DFT results

DFT-LDA run on molybdenum diselenide, two-dimensional (2D) nanosheet, ε_biax = +1% in plane finished: lowest optical phonon at the zone centre (negative if imaginary) = 169.1 cm⁻¹
PET-OMat-S+D3(BJ) (machine-learned potential) run on Cd2PI (R3m) finished: shear modulus (Hill average) = 7.52 GPa, Young's modulus (Hill average) = 20.77 GPa, elastic constant C11 = 65.13 GPa, elastic constant C12 = 36.34 GPa, elastic constant C13 = 11.25 GPa, elastic constant C33 = 36.87 GPa
GGA-PBE run on AuInS2 (P3m1) finished: density of states within about 0.2 eV of the Fermi level = 0.187 states/eV per atom
PBE+D3(BJ) run on LuAsSe2Te2 (P-6m2), on the lattice of ScAsSe2Te2 (remark: doubtful) finished: density of states within about 0.2 eV of the Fermi level = 0.719 states/eV per atom
MACE-MPA-0 (machine-learned potential) run on Li2TaAsO6 (R-3) finished: lowest optical phonon at the zone centre (negative if imaginary) = -59.46 cm⁻¹
PET-MAD-S 1.6 (machine-learned potential) run on HfTaMoC3 (P-3m1), -0.75% uniaxial strain along [11-20] finished: volume = 11 Å³ per atom
GGA-PBEsol run on AuPd2 (P-3m1) finished: volume = 15 Å³ per atom
PBEsol0 run on AgCuIn2Se2S2 (P-4), (100)-plane biaxial strain: +0.8% finished: calculated band gap = 1.6 eV
WC run on wurtzite ZnSe (P63mc) finished: calculated band gap = 1.3 eV [observed: band gap 2.83 eV (wurtzite, 300 K)]
GGA-PBEsol run on tantalum monocarbide (P6_3/mmc) finished: density = 12.42 g/cm³, mean distance to the nearest neighbour = 2.130 Å, lattice constant a = 3.688 Å, lattice constant c = 4.380 Å, mean distance from the Ta site to its 4 nearest neighbours = 2.145 Å [observed: TaC (fcc, Fm-3m): density 14.5 g/cm³]
MACE-MPA-0 (machine-learned potential) run on Ba2ZrTiO6 (Pmm2), +1% biaxial strain in the (010) plane finished: energy relative to the unstrained cell = 2.069 meV/atom, mean in-plane stress, positive in tension = 2.227 GPa
PET-MAD-S 1.6 (machine-learned potential) run on ZnLa4HgSe8 (I-4) finished: shear modulus (Hill average) = 16.45 GPa, Young's modulus (Hill average) = 43.93 GPa, elastic constant C11 = 71.92 GPa, elastic constant C12 = 21.28 GPa, elastic constant C13 = 35.71 GPa, elastic constant C33 = 73.87 GPa